First-principles data

subsurface O interstitial at the Si-terminated (112) surface of tetragonal WSi2, weakest-bound of 8 O_ads per cell (9.7 nm⁻²) taken to its lowest-energy site with depth between 2.15 and 4.3 Å, the rest remaining O_ads | rev-vdW-DF2 (remark: this method missed its lab check on pure metals; the layer reconstructs the surface, and other reconstructions may be lower) | energy relative to the adsorbed state O*: 4.12 eV
subsurface interstitial O under the Ir(111) surface, the most weakly bound atom of an adsorbed layer of 10.3 O atoms/nm² (6 per cell), with the others left on the surface, most stable site up to 2.15 Å deep | r2SCAN+rVV10 on rescaled rev-vdW-DF2 geometries (remark: the same calculation in rev-vdW-DF2 missed its lab check on pure metals) | energy relative to the adsorbed state O*: 2.06 eV
interstitially dissolved O in the subsurface region of NiSi(111) terminated by Ni and Si, axes b < a < c, the most weakly bound atom of an adsorbed layer of 10.4 O atoms/nm² (8 per cell), with the others left on the surface, most stable site 2.15 to 4.3 Å deep | RPBE on rescaled rev-vdW-DF2 geometries (remark: the same calculation in rev-vdW-DF2 missed its lab check on pure metals; the layer reconstructs the surface, and other reconstructions may be lower) | energy relative to the adsorbed state O*: 2.40 eV
interstitial O atom beneath the NiSi2(111) surface with Si termination, weakest-bound of 3 O_ads per cell (5.9 nm⁻²) taken to its lowest-energy site with depth between 2.58 and 5.16 Å, the rest remaining O_ads | rev-vdW-DF2 (remark: this method missed its lab check on pure metals; the layer reconstructs the surface, and other reconstructions may be lower; reference state: metastable, as a structure with a displaced host atom lies lower) | energy relative to the adsorbed state O*: 1.62 eV
subsurface interstitial O under the Cu(111) surface, the most weakly bound atom of an adsorbed layer of 5.9 O atoms/nm² (3 per cell), with the others left on the surface, most stable site 2.15 to 4.3 Å deep | BEEF-vdW on rescaled rev-vdW-DF2 geometries (remark: the same calculation in rev-vdW-DF2 missed its lab check on pure metals; metastable, as a structure with another adatom moved lies lower) | energy relative to the adsorbed state O*: 1.44 eV
subsurface interstitial O under the Al-terminated γ-TiAl(110) surface, indices of the four-atom cell, the most weakly bound atom of an adsorbed layer of 4.4 O atoms/nm² (3 per cell), with the others left on the surface, most stable site up to 2.15 Å deep | rev-vdW-DF2 (remark: this method missed its lab check on pure metals) | energy relative to the adsorbed state O*: 0.50 eV
atomic oxygen incorporated interstitially just below the (0001)-oriented Ru surface, 5.2 O/nm² adlayer (3 per cell), weakest-bound atom placed in its most stable position at most 2.15 Å beneath the surface, all others adsorbed | RPBE on rescaled rev-vdW-DF2 geometries (remark: the same calculation in rev-vdW-DF2 missed its lab check on pure metals) | energy relative to the adsorbed state O*: 3.22 eV
Si-terminated C54-TiSi2(111) with subsurface interstitial O, axes a < b < c, the most weakly bound atom of an adsorbed layer of 4.4 O atoms/nm² (3 per cell), with the others left on the surface, most stable site up to 2.15 Å deep | RPBE on rescaled rev-vdW-DF2 geometries (remark: the same calculation in rev-vdW-DF2 missed its lab check on pure metals; the clean surface is partly reconstructed; metastable, as a structure with a displaced host atom lies lower) | energy relative to the adsorbed state O*: 1.34 eV
subsurface interstitial O under the Al/Ir-terminated IrAl(110) surface, the most weakly bound atom of an adsorbed layer of 5.9 O atoms/nm² (3 per cell), with the others left on the surface, most stable site 2.15 to 4.3 Å deep | BEEF-vdW on rescaled rev-vdW-DF2 geometries (remark: the same calculation in rev-vdW-DF2 missed its lab check on pure metals; a whole plane shifted sideways, so it may depend on the slab's size) | energy relative to the adsorbed state O*: 3.76 eV
subsurface interstitial O under the Al-terminated Al3Ta(110) surface, the most weakly bound atom of an adsorbed layer of 4.3 O atoms/nm² (3 per cell), with the others left on the surface, most stable site up to 2.15 Å deep | RPBE on rescaled rev-vdW-DF2 geometries (remark: the same calculation in rev-vdW-DF2 missed its lab check on pure metals) | energy relative to the adsorbed state O*: 2.06 eV
subsurface O interstitial at the Si-terminated (112) surface of tetragonal MoSi2, 4.8 O/nm² adlayer (4 per cell), weakest-bound atom placed in its most stable position at most 2.15 Å beneath the surface, all others adsorbed | r2SCAN+rVV10 on rescaled rev-vdW-DF2 geometries (remark: the same calculation in rev-vdW-DF2 missed its lab check on pure metals) | energy relative to the adsorbed state O*: 2.44 eV
subsurface interstitial O under the Al/Sc-terminated Al3Sc(111) surface, the most weakly bound atom of an adsorbed layer of 4.6 O atoms/nm² (4 per cell), with the others left on the surface, most stable site up to 2.15 Å deep | RPBE on rescaled rev-vdW-DF2 geometries (remark: the same calculation in rev-vdW-DF2 missed its lab check on pure metals) | energy relative to the adsorbed state O*: 0.82 eV
interstitial O atom beneath the CoSi2(111) surface with Si termination, weakest-bound of 5 O_ads per cell (10.1 nm⁻²) taken to its lowest-energy site with depth between 2.58 and 5.16 Å, the rest remaining O_ads | BEEF-vdW on rescaled rev-vdW-DF2 geometries (remark: the same calculation in rev-vdW-DF2 missed its lab check on pure metals; the thin clean slab is slightly more stable with its upper planes slid; the layer reconstructs the surface, and other reconstructions may be lower; metastable, as a structure with a displaced host atom lies lower; reference state: metastable, as a structure with a displaced host atom lies lower) | energy relative to the adsorbed state O*: 1.49 eV
subsurface interstitial O under the Si-terminated PtSi(011) surface, axes b < a < c, the most weakly bound atom of an adsorbed layer of 10.1 O atoms/nm² (8 per cell), with the others left on the surface, most stable site up to 2.37 Å deep | RPBE on rescaled rev-vdW-DF2 geometries (remark: the same calculation in rev-vdW-DF2 missed its lab check on pure metals; a host atom moved far off its site; metastable, as a structure with a displaced host atom lies over 1 eV lower; reference state: metastable, as a structure with a displaced host atom lies over 1 eV lower) | energy relative to the adsorbed state O*: -0.37 eV
interstitial O in the subsurface of Al-terminated θ-CuAl2(001), 9.6 O/nm² adlayer (7 per cell), weakest-bound atom placed in its most stable position at most 2.15 Å beneath the surface, all others adsorbed | BEEF-vdW on rescaled rev-vdW-DF2 geometries (remark: the same calculation in rev-vdW-DF2 missed its lab check on pure metals; the layer reconstructs the surface, and other reconstructions may be lower; a host atom moved far off its site) | energy relative to the adsorbed state O*: -0.17 eV
interstitial O atom beneath the Al3Ti(110) surface with Al termination, 10.0 O/nm² adlayer (7 per cell), weakest-bound atom placed in its most stable position at most 2.15 Å beneath the surface, all others adsorbed | BEEF-vdW on rescaled rev-vdW-DF2 geometries (remark: the same calculation in rev-vdW-DF2 missed its lab check on pure metals; the layer reconstructs the surface, and other reconstructions may be lower; metastable, as a structure with another adatom moved lies lower; reference state: metastable, as a structure with one of the layer's atoms under the surface lies lower) | energy relative to the adsorbed state O*: 0.25 eV
subsurface interstitial O under the Ni-terminated δ-Ni2Si(100) surface, axes b < a < c, the most weakly bound atom of an adsorbed layer of 9.6 O atoms/nm² (5 per cell), with the others left on the surface, most stable site up to 2.15 Å deep | BEEF-vdW on rescaled rev-vdW-DF2 geometries (remark: the same calculation in rev-vdW-DF2 missed its lab check on pure metals; a host atom moved far off its site; metastable, as a structure with a displaced host atom lies lower; reference state: metastable, as a structure with another adatom moved lies lower) | energy relative to the adsorbed state O*: 0.74 eV
atomic oxygen incorporated interstitially just below the (111)-oriented Rh surface, 10.6 O/nm² adlayer (6 per cell), weakest-bound atom placed in its most stable position at most 2.15 Å beneath the surface, all others adsorbed | BEEF-vdW on rescaled rev-vdW-DF2 geometries (remark: the same calculation in rev-vdW-DF2 missed its lab check on pure metals) | energy relative to the adsorbed state O*: 1.53 eV
interstitially dissolved O in the subsurface region of CoSi(100) terminated by Co and Si, O: 1.3 at./nm², strongest-binding site ≤ 2.15 Å deep | RPBE on rescaled rev-vdW-DF2 geometries (remark: the same calculation in rev-vdW-DF2 missed its lab check on pure metals) | energy relative to the adsorbed state O*: 2.93 eV
interstitially dissolved O in the subsurface region of NiAl(110) terminated by Al and Ni, weakest-bound of 4 O_ads per cell (5.7 nm⁻²) taken to its lowest-energy site with depth between 2.15 and 4.3 Å, the rest remaining O_ads | BEEF-vdW on rescaled rev-vdW-DF2 geometries (remark: the same calculation in rev-vdW-DF2 missed its lab check on pure metals; reference state: metastable, as a structure with another adatom moved lies lower) | energy relative to the adsorbed state O*: 2.36 eV